DFT results

## Ga2Cs2BrCl5 (space group P1)
DFT-LDA results
remark: doubtful: it includes the strain energy of another functional's geometry
E_f: -1.63 eV/atom

## Al6Pt4RhRu (space group I4/mmm)
BEEF-vdW results
E_f: -0.93 eV/atom

## Al2MnS2Se2 (space group P1)
DFT (PBEsol) results
E_f: -0.80 eV/atom

## TiHf3O8 (space group P-43m)
r2SCAN meta-GGA results
E_f: -3.65 eV/atom

## AuAgY2Ba2Se2Te4 (space group Amm2)
HSE06 hybrid DFT results
remark: doubtful: it includes the strain energy of another functional's geometry
E_f: -1.57 eV/atom

## TbGeBi (space group Cmcm)
SevenNet-l3i5 (machine-learned potential) results
E_f: -0.59 eV/atom

## Zn4TiTa (space group Pmmm)
SOGGA results
remark: doubtful: it includes the strain energy of another functional's geometry
E_f: -0.09 eV/atom

## TiRhZn (space group P4mm)
DFT (PBEsol) results
E_f: -0.53 eV/atom